First-principles data

the reaction Ru(EtCp)(dmpd)* + H* → Ru(EtCp)* + Hdmpd* on Ru(0001) precovered with 5.0 H per nm², 1.59 nm² cell, Hdmpd: 2,4-dimethyl-1,3-pentadiene, dmpd: 2,4-dimethylpentadienyl | optB88-vdW//rev-vdW-DF2 (remark: the same calculation in rev-vdW-DF2 missed its lab check on clean surfaces' barriers; the barrier may be too high, as the path starts above the reactants' lowest state; the search may have missed a lower arrangement of the layer; the barrier may be too low, as DFT didn't follow the whole path; DFT didn't follow the whole path) | activation energy relative to the separately adsorbed reactants 1.16 eV
step in which adsorbed CH$_3$C(O)CHC(CH$_2$)O and adsorbed O react to give adsorbed CH$_2$C(O)CHC(CH$_2$)O and adsorbed OH on Mo(111) | optB88-vdW//rev-vdW-DF2 (remark: the same calculation in rev-vdW-DF2 missed its lab check) | activation energy relative to the separately adsorbed reactants 0.74 eV